HSE06 predicts that LaAuGa5 [P4/mmm] has a density of states within about 0.4 eV of the Fermi level of 0.317 states/eV per atom.
optPBE-vdW predicts that Ti_Nb (next to 2 Nb, 4 Ni and 6 Rh) in NbRhNi [Amm2] (12.5% Ti doping) has a density of states within about 0.4 eV of the Fermi level of 0.743 states/eV per atom.
r2SCAN gives Nb_Ti (next to 4 Bi and 8 Ti) in Ti7Bi [I4/mmm] (1 out of 28) a density of states within about 0.4 eV of the Fermi level of 1.214 states/eV per atom.
PBEsol predicts that N_O in Cu6InO8 [I4/mmm] (1 out of 16) has a density of states within about 0.4 eV of the Fermi level of 0.443 states/eV per atom.
mBEEF gives Ge substituting for Al (next to 6 Al and 6 V) in V2Al3 [P4/m] (1 in 18) a density of states within about 0.4 eV of the Fermi level of 0.648 states/eV per atom.
PBEsol gives Re_Cu in SrCuO2 [Cmcm] (1 out of 8) a density of states within about 0.4 eV of the Fermi level of 0.232 states/eV per atom, a spin polarisation near the Fermi level of 23.24 %, a net spin moment of the cell of 1.691 μB and a largest spin moment on one atom of 0.476 μB.
optB88-vdW predicts that HfTi7C2N2 [Pmm2] has a density of states within about 0.4 eV of the Fermi level of 0.621 states/eV per atom.
r2SCAN gives PbSO [P2_13] (remark: doubtful: the average over energy may be far from the value at the Fermi level itself, and can even change the other way) a density of states within about 0.4 eV of the Fermi level of 0.600 states/eV per atom.
optB88-vdW predicts that Cl_S (site 1 of 3) in HfSnS3Te [P3m1] (1 out of 12) has a density of states within about 0.4 eV of the Fermi level of 0.425 states/eV per atom.
r2SCAN gives Sn3CuAg2 [R-3c] a density of states within about 0.4 eV of the Fermi level of 0.354 states/eV per atom and an energy of mixing from SnCu and SnAg in the P63/mmc structure of 30.13 meV/atom.
r2SCAN predicts that NbCrS5 [P2_1/m] has a density of states within about 0.4 eV of the Fermi level of 0.260 states/eV per atom, a spin polarisation near the Fermi level of 54.13 % and a largest spin moment on one atom of 2.699 μB.
OFR2 gives BaSr2RuSb2O6 [P3m1] a density of states within about 0.4 eV of the Fermi level of 0.335 states/eV per atom.
HSE06 gives neutral Cu_Ir in MgSc4Ir2Cu [R-3m] (simulation box of 32 atoms) a density of states within about 0.4 eV of the Fermi level of 0.525 states/eV per atom.
PBEsol gives CaNiN (calcium nickel nitride) [P4_2/mmc] a density of states within about 0.4 eV of the Fermi level of 0.469 states/eV per atom.
PBEsol+D3(BJ) gives Mg3CuAl3Ge2 [P-62m] a density of states within about 0.4 eV of the Fermi level of 0.269 states/eV per atom, a shear modulus (Hill average) of 50.11 GPa, a Young's modulus (Hill average) of 125.0 GPa, an elastic constant C11 of 156.6 GPa, an elastic constant C12 of 55.73 GPa and an elastic constant C13 of 40.43 GPa.
PBEsol predicts that neutral V_Co in Mg2Rh5CoB2 [P4/mbm] (simulation box of 40 atoms) has a density of states within about 0.4 eV of the Fermi level of 0.571 states/eV per atom, a spin polarisation near the Fermi level of -28.04 %, a net spin moment of the cell of 8.33 μB and a largest spin moment on one atom of 2.088 μB.
HSE03 gives Pt4TiSi3 [Cmm2] (remark: doubtful: the cells may differ in a second way, such as a distortion that only some of them made, so their differences needn't come from the stated change) a density of states within about 0.4 eV of the Fermi level of 0.240 states/eV per atom.
BEEF-vdW gives In2SnBi2 [C2/m] (remark: doubtful) a density of states within about 0.4 eV of the Fermi level of 0.458 states/eV per atom.
HSE06 gives neutral Ir_Al in V6IrAl [Pm-3] (simulation box of 32 atoms) a density of states within about 0.4 eV of the Fermi level of 0.629 states/eV per atom.
r2SCAN predicts that Zr2Ti2VN5 [R3m] has a density of states within about 0.4 eV of the Fermi level of 0.466 states/eV per atom.
LDA gives Ga substituting for Al in Ag9Al2Sn [P4/mmm] (1 in 4) a density of states within about 0.4 eV of the Fermi level of 0.297 states/eV per atom.
optPBE-vdW predicts that Nb3GaC [Cmcm] has a density of states within about 0.4 eV of the Fermi level of 0.458 states/eV per atom.
rMS-RPBEl predicts that neutral C_Al (next to 6 Al and 6 Hf) in Hf3NbAl2C2 [P3m1] (simulation box of 32 atoms) has a density of states within about 0.4 eV of the Fermi level of 0.347 states/eV per atom.
HSE06 predicts that neutral W_i in hP16-tungsten triboride [P6_3/mmc] (simulation box of 48 atoms) has a density of states within about 0.4 eV of the Fermi level of 0.189 states/eV per atom.
HSEsol gives Hf_Zr in Zr2V3Ru [P6_3/mmc] (1 out of 12) a density of states within about 0.4 eV of the Fermi level of 0.686 states/eV per atom.
HSE06 gives neutral H_i in L10 TaIr (simulation box of 32 atoms) a density of states within about 0.4 eV of the Fermi level of 0.576 states/eV per atom.
r2SCAN predicts that Zr_Cr in Cu3Au-type CrPt3 (1 out of 8) has a density of states within about 0.4 eV of the Fermi level of 1.030 states/eV per atom, a spin polarisation near the Fermi level of 45.89 %, a net spin moment of the cell of 21.39 μB and a largest spin moment on one atom of 3.276 μB.
r2SCAN+SOC gives Mg_Ca in Ca3YAu4 [Im-3m] (1 out of 12) a density of states within about 0.4 eV of the Fermi level of 0.538 states/eV per atom.
rev-vdW-DF2 gives CoTa2Se6 [C2/m] a density of states within about 0.4 eV of the Fermi level of 0.656 states/eV per atom.
PBEsol gives Pt_Ag in Ag2Cu3Al8 [Cmmm] (1 out of 4) a density of states within about 0.4 eV of the Fermi level of 0.262 states/eV per atom.
r2SCAN+SOC predicts that Cd_Mo (10-fold site) in MoAl4 [Cm] (1 out of 6) has a density of states within about 0.4 eV of the Fermi level of 0.282 states/eV per atom.
r2SCAN gives neutral V_O (site 1 of 3) in CaRuPb2O6 [P2_1/c] (simulation box of 40 atoms) a density of states within about 0.4 eV of the Fermi level of 0.183 states/eV per atom, a spin polarisation near the Fermi level of 74.88 %, a net spin moment of the cell of 10 μB and a largest spin moment on one atom of 1.809 μB.